First-principles data

Calculations on Ce on Zn's site in wurtzite ZnO [P63mc] (charge +2) with PBEsol yield an on-site force constant of Ce (softest direction) of 13.6 eV/Å², an on-site force constant of Ce (intermediate direction) of 19.9 eV/Å² and an on-site force constant of Ce (stiffest direction) of 19.9 eV/Å².